{"compound": "amorphous Si2N2O with 1.7 NH2, 3.4 OH and 3.4 NH per nm²", "system": "etch step (*NH)(*O)SiF2 + HCl(g) → (*NH)SiClF2 + *OH (HCl breaking the Si-O back bond; once the site has reacted with 1 HF), at the Si that starts bonded to F at 1.58, F at 1.60, O at 1.62 and N at 1.68 Å, whose 1.62 Å bond breaks, 1.18 nm² cell", "method": "r2SCAN+rVV10", "remark": "one patch of a glass that a learned potential made; one site of one small amorphous model; the saddle covers only a later part of the step; the surface is metastable, as it has a lower form", "zero-point vibrational energy (ZPVE) contribution to the transition state energy relative to isolated reactants [eV]": 0.00}
{"compound": "vitreous Nb2O5", "system": "reaction Nb-O + CH3OH → Nb-OCH3 + H-O of one molecule with one Nb-O bond, at one 2.05 Å bond picked as typical, with the attacked Nb bonded to 7 O, and the leaving O to 2 Nb at an angle of 110° to the bond", "method": "r2SCAN+rVV10", "remark": "a learned potential made the glass; other bonds change too; the attacked bond doesn't fully break", "zero-point energy (ZPE) contribution to the transition state energy, referenced to the isolated molecule and the empty glass [eV]": 0.01, "ΔE_ZPE for the reaction (starting from the free gas and the empty glass) [eV]": 0.11}
{"compound": "vitreous As2Se3", "system": "reaction As-As + HF → As-F + H-As of one molecule with one As-As bond, at one 2.57 Å bond picked for a low product, with the attacked As bonded to 2 Se and 1 As, and the leaving As to 2 Se and 1 As at angles of 97° and 98° to the bond", "method": "r2SCAN+rVV10", "remark": "a learned potential made the glass; other bonds change too; a higher saddle may lie on the way", "zero-point energy (ZPE) contribution to the transition state energy, referenced to the isolated molecule and the empty glass [eV]": -0.06}
{"compound": "hydrogenated amorphous silicon carbonitride (a-SiCN:H, 21 at.% H, Si46N32C26H28 cell)", "system": "reaction Si-C + H2 → Si-H + H-C of one molecule with one Si-C bond, at one 1.96 Å bond picked as typical, with the attacked Si bonded to 3 N and 1 C, and the leaving C to 4 Si at angles of 111°, 122° and 127° to the bond", "method": "r2SCAN+rVV10", "remark": "the glass is a bond-switching model; other bonds change too; this glass's gap and easiest reactions may be those of defects", "zero-point energy (ZPE) contribution to the transition state energy, referenced to the isolated molecule and the empty glass [eV]": 0.13}